Simulation summary

Within PET-MAD-S 1.6 (machine-learned potential), Ba2ZrTiO6 [P4mm] is found to have a wavenumber of the lowest-lying optical phonon at the Brillouin zone centre (negative if imaginary) of 92.48 cm^-1.